transition state of the gas-phase ligand exchange MoO2I2 + Al(N(CH3)2)3 → MoO2(N(CH3)2)I + Al(N(CH3)2)2I, singlet path, step 2 of 2 by ωB97X-D3(BJ) → Al-I distance (bond that the reaction forms) 2.61 Å, Al-I Mayer bond order (bond that the reaction forms) 0.62
a free-standing (110) film of 6 cation layers cut from rutile (P42/mnm) TiO2, 2×1 cell, bare, doped with 1 Al for Ti and 1 F for O per 38 Å² cell, dopants in the middle layers by one-shot HSE06 on r2SCAN+rVV10 orbitals and geometries (remark: not checked against measurements; the k-mesh can miss a band edge) → ionisation energy (face with the higher vacuum level) 8.39 eV, ionisation energy (face with the lower vacuum level) 8.18 eV
Si(GeH₃)(OH)F-GeH₃ + HO₂⁻ reaction in aqueous solution (Si–Ge bond oxidation, SiGe cluster model), 3 further explicit waters, etchant at 1 mol/L, an alternative to the lowest path found, multistep oxidation by ωB97M-V/C-PCM//B3LYP-D4 (remark: this method missed its lab check; rough, as a constrained structure stands in for a saddle; ωB97M-V's barriers for Ge and SiGe are far above those from measured etch rates) → Gibbs energy barrier at 25 °C (largest rise from the reactants or any minimum reached first) 48.6 kJ/mol
Hf₀.₂₅Zr₀.₇₅O₂:Al (6.25 cat%) in the monoclinic P21/c phase with compensating V_O on 1.56% of sites, stress-free, one quasi-random Zr23Hf7Al2O63 cell by r2SCAN+rVV10 → mean Bader charge of Al 2.59 e, mean Bader charge of Zr 2.68 e, mean Bader charge of Hf 2.72 e, mean Bader charge of O -1.36 e
HCOOH* dissociation to COOH* and H* on the Ru(101̄5) surface with 1.8 preadsorbed EtCp ligands per nm², 1.69 nm² cell by harmonic transition-state theory on optB88-vdW//rev-vdW-DF2 (remark: the same calculation in rev-vdW-DF2 missed its lab check on clean surfaces' barriers; any barrier to entering the layer is left out; the saddle is mainly another motion than the bond's breaking) → log10 of the reaction probability per collision from the gas (300 °C, if the layer doesn't block it) 0.0
cubic Ni₃Si (space group Pm3̄m), point defect Sᵢ, under 1 bar each of H2S and H2, if no compound forms by RPBE on rescaled r2SCAN geometries (remark: not checked against measurements; the small cell strains the interstitial, raising its energy) → log10 of the solubility in S atoms per host atom (100 °C) -56.9, log10 of the solubility in S atoms per host atom (400 °C) -32.5, log10 of the solubility in S atoms per host atom (800 °C) -21.1
low-density amorphous InGaZnO₄ (5.53 g/cm³), Zn atom (neighbours O at 1.87, 1.92 and 1.98 Å; nearest metal In at 2.68 Å; 2.61 Å from the defect) at an O vacancy holding one H (charge 0; as H on metal; the missing O was bonded to 2 In, 1 Ga and 1 Zn; nearest metals Ga at 1.8 Å, In at 2.0 Å, In at 2.5 Å, Zn at 2.6 Å and In at 3.2 Å) by HSE06 on r2SCAN geometries (remark: not checked against measurements; a learned potential made the glass; the isotropic part lacks core polarization; this form is never the stable one in HSE06) → isotropic ⁶⁷Zn hyperfine coupling 85.0 MHz, principal ⁶⁷Zn hyperfine value (smallest in size) 73.0 MHz, principal ⁶⁷Zn hyperfine value (middle in size) 78.0 MHz, principal ⁶⁷Zn hyperfine value (largest in size) 104 MHz
aqueous conversion of [GaF3(OH)(H2O)]⁻ (trigonal bipyramidal, singlet) to [GaF3(OH)]⁻ (tetrahedral, singlet), balanced by liquid water by ωB97M-V/SMD//B3LYP-D4 with no outer waters (remark: not checked against measurements) → standard Gibbs energy change at 25 °C -12.7 kJ/mol
first transition state in the aqueous cleavage of the Ge-O bond of Ge(OH)3-OSiH3 (a cluster model of SiGe's oxide) by acid hydrolysis with H3O⁺, 1 further explicit water, etchant at 1 mol/L, associative path; at this point: Ge-O forms and H transfer by ωB97M-V/SMD//B3LYP-D4 → Ge-O Wiberg bond order (bond to the leaving group) 0.69, intrinsic atomic orbital charge on the central Ge 1.77 e, intrinsic atomic orbital charge on the leaving O -0.99 e, Ge-O Wiberg bond order (forming bond) 0.18
the reaction Ti(CH3CH(CH3)O)* → Ti(CH3C(CH3)O)* + H* on Si/Ti-terminated Ti5Si3(0001) by harmonic transition-state theory on r2SCAN+rVV10//rev-vdW-DF2 (remark: the same calculation in rev-vdW-DF2 missed its lab check on barriers; run without spin, with rev-vdW-DF2's change with spin added; the program warned about an electronic state) → log10 of the forward rate constant in s⁻¹ (200 °C) 9.9, log10 of the forward rate constant in s⁻¹ (300 °C) 10.4, log10 of the forward rate constant in s⁻¹ (400 °C) 10.7, log10 of the backward rate constant in s⁻¹ (300 °C, per site at unit coverages) 0.3
amorphous In-Ga oxide (In:Ga = 1:5), O atom (bonded to 2 In and 1 Ga; 2.56 Å from the defect) at interstitial H (charge +1; as a hydroxyl; nearest metals Ga at 2.3 Å, In at 2.6 Å, Ga at 2.7 Å, In at 2.9 Å and In at 2.9 Å) by r2SCAN meta-GGA (remark: such values missed their lab check; a learned potential made the glass) → quadrupole coupling C_Q of ¹⁷O 5.52 MHz, field-gradient asymmetry η 0.07
reaction Ir(EtCp)(chd)* + O* → Ir(cyclo[C(CH2CH2)CHCHCHCH])(chd)* + OH* on Ir(100), chd: 1,3-cyclohexadiene by harmonic transition-state theory on rev-vdW-DF2 (remark: this method missed its lab check on barriers; an adsorbate's ring lies on the surface, and has nearly left its metal) → log10 of the backward rate constant in s⁻¹ (300 °C, per site at unit coverages) -30.1
rhombohedral LaAlO₃ (space group R3̄c), point defect Gd(Al) by DD-RSH-CAM (remark: this charge state isn't settled) → distance from the Gd atom to its nearest neighbour, O (charge +2) 2.06 Å, displacement of the Gd atom from the lattice site (charge +2) 0.13 Å
Au at an Ir site in a-Ir₄₅Ta₅₅, mean over sites by r2SCAN meta-GGA (remark: a learned potential made the glass) → Bader charge of Au -0.97 e, Bader volume of Au 18.9 Å³, magnetic moment of Au 0 μB, distance from Au to its nearest atom 2.67 Å
cubic BN (F-43m) with Mg at 6.25% of the B positions and a dopant density of 5.3 × 10²¹ /cm³, periodic array of neutral dopants, at the undoped r2SCAN lattice, no spin-orbit coupling by TASK on r2SCAN geometries (remark: not checked against measurements) → Fermi level below the valence band edge (undoped host with as many holes in rigid bands) 0.521 eV, density of states at the Fermi level (undoped host with as many holes in rigid bands) 1.6e+22 per eV per cm³
amorphous HfO2 on amorphous InGaZn4O7, In atom (bonded to 5 O at 2.09 to 2.33 Å; 3.8 Å from the defect's centre; 4.1 Å into the amorphous InGaZn4O7 from the interface) at a Zn vacancy with added H (charge +2; spin moment 1 μB; 2.5 Å into the amorphous InGaZn4O7 from the interface) in a stack by r2SCAN ΔSCF on HSE06 geometries (remark: atoms' shifts narrowly missed their lab check; one small model of the interface; the mean of any spin-split line; includes a wider rearrangement of the stack; atoms move off their sites; the passivant doesn't stay bonded at the defect) → core-level In 3d binding-energy shift (relative to the mean line inside the amorphous InGaZn4O7 without the defect) -0.10 eV
Sn on Si's site near the interface of SiO2 on Si0.75Ge0.25(001) strained to Si, 1.1 Å into the amorphous SiO2 from interface 1, at a site bonded to 4 O by TASK (remark: one site in one model; a metastable level in HSE06; the same calculation in HSE06 missed its lab check) → transition level above valence band of Si0.75Ge0.25 (-1/-2) 0.44 eV
wurtzite AlN with Zn on 8.33% of the cation sites and Zr on 8.33% of the cation sites, (0001) film at -2% biaxial strain, one quasi-random Al40Zn4Zr4N48 cell, uniform polarization reversal through the layered hexagonal structure by r2SCAN meta-GGA (remark: the same calculation in r2SCAN+rVV10 missed its lab check; real films switch at far lower fields) → intrinsic coercive field from the path's steepest slope (forward) 40.9 MV/cm, intrinsic coercive field from the path's steepest slope (backward) 40.9 MV/cm
SiH₃CH₃* → SiH₂CH₃* + H* step on Si-terminated t-MoSi₂(112) at a N(CH₃)₂ precoverage of 4.0 nm⁻², 1.24 nm² cell by r2SCAN+rVV10//rev-vdW-DF2 (remark: not checked against measurements) → reaction energy (each species adsorbed separately) -0.42 eV
Hf on Si's site near the interface of HfO2 on Si(001), 1.3 Å into the Si from interface 2, the lower (001) face of Si against HfO2, at a site bonded to 4 Si by TASK (remark: one site in one model; includes a wider rearrangement of the stack) → effective correlation energy U (charge -1) -0.27 eV
monoclinic ZrO₂, point defect Gd(Zr) by DD-RSH-CAM (remark: this method missed its lab check) → highest stable charge 1 e, lowest stable charge -1 e
F-covered monoclinic HfO₂(1̄11), 18.3 F atoms/nm², reaction Hf(acac)* + F* + Hacac(g) → Hf(acac)2* + HF(g) at a top Hf atom (originally bonded to 6 F; already out on the surface, 6.3 Å from its lattice site), in a rebuilt form of the surface, 1.31 nm² cell by RPBE//r2SCAN+rVV10 (remark: not checked against measurements; the surface has many rebuilt forms, and lower ones may exist; the surface is metastable, as it has a lower form) → reaction energy of the ligand's uptake 0.27 eV
monoclinic HfO2 (space group P21/c), Sr on Hf's site by DD-RSH-CAM (remark: a further charge may be stable) → highest stable charge 1 e
diffusion of the pair of substitutional Ti and a vacancy on Al sites along the Σ5 (310)[001] symmetric tilt grain boundary in CsCl-type IrAl by r2SCAN meta-GGA (remark: not checked against measurements) → segregation energy from the same defect in bulk IrAl (negative if bound) -0.34 eV